First-principles data

crystal  symmetry  case  functional  remark  result  observed
Cd$_2$SSe$_2$Zn  Pm  neutral missing cadmium atom (site 2 of 4), 48-atom supercell  B3PW91  doubtful: the k-mesh, or the interpolation on it, may be too coarse  calculated widest gap near the Fermi level 1.215 eV; net spin moment of the cell 2 μB; largest spin moment on one atom 0.293 μB  -
NbV3O8  Pm  -  r²SCAN  -  formation energy -2.65 eV per atom  -
AlNbO$_4$(010) surface  P2$_1$2$_1$2  7.4 Å slab  HSE06  -  surface energy 1.28 J/m²  -
Cu$_3$F$_4$H$_2$O$_2$  P2$_1$/c  neutral missing copper atom (site 2 of 2), 44-atom supercell  HSE06  not the ground state; doubtful  calculated widest gap near the Fermi level 1.881 eV  -
8H-SZn  P6$_3$mc  -  HSE06  -  calculated widest gap near the Fermi level 3.295 eV; calculated gap between filled and empty levels 3.295 eV  band gap = 3.83 eV (8H)
CoPtGeSi  Pmc21  Ga substituting for Co, 1 in 8  optPBE-vdW  -  density of states within about 0.4 eV of the Fermi level 0.308 states/eV per atom  -
Ge$_2$PtS$_2$Te$_2$  -  neutral germanium-on-platinum antisite in a sheet, 35-atom supercell  r²SCAN+D3(BJ)-ATM  -  electron affinity 5.16 eV  -
CuInMg$_2$S$_4$(100) surface  I-42m  14.0 Å slab  r²SCAN  -  calculated band gap 1.42 eV  -